DFT results

According to DFT-LDA, Sn2GeSi (Pm) (-1% uniaxial strain along [001]) has an energy relative to the unstrained cell of 0.908 meV/atom and a uniaxial stress, positive in tension of -1.043 GPa.
At the EAM (force field) level, rhombohedral ordered W₀.₅Mo₀.₅ (R3) shows a volume of 16.6 Å³/atom.
According to rev-vdW-DF2, a sheet of TiMoTe4 (+2% uniaxial strain along a shortest lattice vector) has a density of states within about 0.2 eV of the Fermi level of 0.748 states/eV per atom.
At the GGA-PBEsol level, a freestanding sheet of GeAsSe shows an energy of formation of -0.11 eV/atom.